rutile-type iridium oxide, Li_Ir, 1 of 8 replaced
functional: SevenNet-0 (machine-learned potential)
substitution energy: -1.59 eV

PdGeS (Pca21), P substituting for Ge, 1 in 8
functional: DFT-PBEsol
substitution energy: 0.25 eV